Compound  Case  Method  Aluminum–bromine distance for the bond that the reaction forms [Å]  Al-Br MBO (bond formed on reaction)
the reactant complex of the gas-phase ligand exchange Sc(CH3)Br2 + Al(CH3)3 → Sc(CH3)2Br + Al(CH3)2Br  singlet  ωB97X-D3(BJ)  4.54  0.00
reactant complex (RC) for the ligand-exchange reaction SiH3Br + AlH3 → SiH4 + AlH2Br in the gas phase  singlet state  ωB97X-D3(BJ)  2.65  0.34